DFT results

KSn(C2O4)F [P21/c] by r2SCAN+rVV10 shifted to the HSE06 gap → direct optical absorption onset E_onset at 1 μm⁻¹ 3.82 eV, calculated onset–gap separation (E_onset − E_gap) 0.13 eV, direct optical absorption onset E_onset at 10 μm⁻¹ 4.00 eV, α_direct at λ = 589 nm 0.00 per μm, ideal PCE at 0.5 μm absorber thickness (direct transitions only) 0.2 %
trigonal RbPbLaCl6 [#163] by r2SCAN+rVV10 shifted to the HSE06 gap → direct optical absorption onset E_onset at 1 μm⁻¹ 5.79 eV, calculated onset–gap separation (E_onset − E_gap) 0.07 eV, direct optical absorption onset E_onset at 10 μm⁻¹ 5.88 eV, α_direct at λ = 589 nm 0.00 per μm, ideal PCE at 0.5 μm absorber thickness (direct transitions only) 0.0 %
monoclinic AuTiF6 [#12] by r2SCAN+U+rVV10 shifted to the HSE06 gap → direct optical absorption onset E_onset at 1 μm⁻¹ 3.12 eV, calculated onset–gap separation (E_onset − E_gap) 0.05 eV, direct optical absorption onset E_onset at 10 μm⁻¹ 3.12 eV, α_direct at λ = 589 nm 0.00 per μm, ideal PCE at 0.5 μm absorber thickness (direct transitions only) 1.2 %
monoclinic NiPdGaF6 [#15] by r2SCAN+U shifted to the HSE06 gap → direct optical absorption onset E_onset at 1 μm⁻¹ 3.00 eV, calculated onset–gap separation (E_onset − E_gap) 0.03 eV, direct optical absorption onset E_onset at 10 μm⁻¹ 5.14 eV, α_direct at λ = 589 nm 0.00 per μm, ideal PCE at 0.5 μm absorber thickness (direct transitions only) 2.6 %